Calculated properties

| Formula | Symmetry | System | Theory | Result |
|---|---|---|---|---|
| MgTiRuIr | F-43m | +2% biaxial strain in the (111) plane, other dimensions held | HSE06 | lowest zone-center optical phonon frequency (negative if imaginary) 160.4 cm-1 |
| tetragonal zircon bismuth orthovanadate | - | +2.25% biaxial strain in the (001) plane | HSE06 | lowest zone-center optical phonon frequency (negative if imaginary) -44.24 cm-1 |
| BaSrF2 | R-3m | +1.5% biaxial strain in the (0001) plane | PET-MAD-S 1.6 (machine-learned potential) | lowest zone-center optical phonon frequency (negative if imaginary) 76.28 cm-1 |
| D022 VNi3 | I4/mmm | +0.8% uniaxial strain along [001] | r2SCAN | lowest zone-center optical phonon frequency (negative if imaginary) 211.6 cm-1 |
| LaCuGe3 | I4mm | - | HSE06 | lowest zone-center optical phonon frequency (negative if imaginary) 76.32 cm-1 |
| RbI2 | C2/m | - | PBEsol | lowest zone-center optical phonon frequency (negative if imaginary) 13.47 cm-1; relative permittivity ε_r (electronic contribution, averaged over directions) 4.794; directionally averaged long-wavelength refractive index 2.190 |
| B2 rhodium aluminide | - | +2% uniaxial strain along [110], other dimensions held | PBEsol | lowest zone-center optical phonon frequency (negative if imaginary) 261.6 cm-1 |
| manganese aluminum | Pm-3m | +1.6% biaxial strain in the (110) plane | MACE-MPA-0 (machine-learned potential) | lowest zone-center optical phonon frequency (negative if imaginary) 246.0 cm-1 |
| LiTlO | R-3m | - | vdW-DF3-opt1 | lowest zone-center optical phonon frequency (negative if imaginary) 37.04 cm-1 |
| SrPb2O2Cl2 | C2/m | - | r2SCAN+rVV10 | lowest zone-center optical phonon frequency (negative if imaginary) 52.63 cm-1 |
| Zr3Ga | Pm-3n | - | PBEsol | lowest zone-center optical phonon frequency (negative if imaginary) 117.9 cm-1; electron-phonon coupling constant λ 0.628; electronic mean free path ℓ at 300 K 2.644 nm |
| AlTi5 | P-6m2 | at 10 GPa | HSE06 | lowest zone-center optical phonon frequency (negative if imaginary) 95.02 cm-1 |